Calculated properties

Q: What does HSE06 on r²SCAN geometries give for Si on Ga's site at the Ga core of the Frank partial of vacancy type in GaAs [F-43m, cubic] (Burgers vector 1/3⟨111⟩, line along ⟨110⟩, fault plane (111), lowest core structure found, one defect per 16.0 Å of line) (remark: not checked against measurements; includes the potential of a charged line, which depends on the cell)?
A: The charge transition level ε(+1/-1) at the dislocation core, relative to the bulk VBM is 0.91 eV.